Calculated properties

HISS predicts that C32H22Br2O2 [P-1] has a calculated minimum vertical band gap of 4.142 eV.
optPBE-vdW gives YSc₂Hf₃C₅N [P1] a DOS near E_F (about ±0.4 eV) of 0.394 states/eV per atom.
HISS gives DyCuPb [P4/nmm] (remark: doubtful: it includes the strain energy of another functional's geometry) an energy difference ΔE with respect to the F4̄3m ordered configuration of -263.4 meV/atom.
DFT (PBEsol) predicts that Al₆Si₅ [R3̄c] has a θ_D from elastic constants of 525.3 K.
WC predicts that AgZn₅ [F4̄3m] has a DOS near E_F (about ±0.2 eV) of 0.308 states/eV per atom.
evGW0@r2SCAN predicts that Ag₂HgSiS₂Te₂ [C2] has a calculated minimum vertical band gap of 1.203 eV.
AM05 gives RbCl2 [I4/mmm] an electron effective mass of 1.43 mₑ.
WC gives AuAlS2 [P42/m] (remark: doubtful: it relaxed to a cell whose proportions differ from the given one's by over 8%) an electron effective mass of 0.45 mₑ.
r2SCAN+D3(BJ) predicts that TiMo₂S₂Se₄ [P3m1] (-3% uniaxial deformation along [11̄00]) has an a-axis length of 3.245 Å, a lattice constant c of 19.51 Å, a density of 5.676 g cm⁻³, an average nearest-neighbor distance ⟨d_NN⟩ of 2.471 Å, a min. S–1NN distance of 2.406 Å and a d_max from S to its first coordination shell of 2.427 Å.
HSE06 hybrid DFT gives Mn₆C [P3̄1m] a C44 of 190.3 GPa, an isotropic Poisson ratio (VRH) of 0.273, a v_L (polycrystal) of 8.285 km s⁻¹, an isotropic aggregate V_S of 4.628 km s⁻¹ and a θ_D from elastic constants of 723.1 K.
HSE12s gives TaW₆Co [P4/mmm] (cell parameters taken from TaW₆Mo) a calculated band-gap energy of 0.00 eV.
TASK gives Te₂Se [P6₃mc] (+1.5% uniaxial deformation along [0001]) an electron effective mass of 0.17 mₑ.
PET-OMat-S (machine-learned potential) predicts that In3GaP3As [Amm2] has an average volume per atom of 25.8 Å^3/atom.
PBEsol+DMFT predicts that Ba₄NiBiO₈ [Cmmm] (+1.5% uniaxial deformation along [001]) has a calculated band-gap energy of 0.00 eV.
As measured, Ag2S (β) has an electron mass of 0.23 m_e. r2SCAN meta-GGA predicts that Ag₂S [Cmcm] has an electron effective mass of 0.29 mₑ.
BEEF-vdW predicts that SnBr₂ [P3̄m1] (cell parameters taken from GeBr₂) has a C33 of 28.80 GPa, a C44 of 6.40 GPa and an isotropic Poisson ratio (VRH) of 0.351.